Calculated properties

With r²SCAN, we obtain for Si at the Σ13 (510)[001] symmetric tilt grain boundary in bcc W (lowest-energy site, one solute atom per 0.77 nm²) a r_min(Si–W) measured from the solute of 2.47 angstrom, a Si solute charge from Bader analysis of -0.75 e and a Voronoi volume of the Si solute of 12.7 Å3.